[r²SCAN+rVV10] Cs2Cu2TiGeO6 (space group P2/c): formation enthalpy = -1.9 eV per atom
[r²SCAN+rVV10] NaAcTe2 (space group R-3m): formation enthalpy = -1.7 eV per atom
[r²SCAN] BiSc3Ti5O16 (space group C2/m): formation enthalpy = -3.2 eV per atom
[r²SCAN] BaSi4O9 (space group Ama2): formation enthalpy = -3.1 eV per atom
[r²SCAN] Hf3TiSi4O16 (space group P-4m2): formation enthalpy = -3.3 eV per atom
[r²SCAN] ErScNi (space group I4_1/amd): formation enthalpy = -0.3 eV per atom
[r²SCAN] Sr4Nb5O15 (space group C2/m): formation enthalpy = -3.1 eV per atom
[r²SCAN] Ta4N3 (space group R-3m): formation enthalpy = -1.1 eV per atom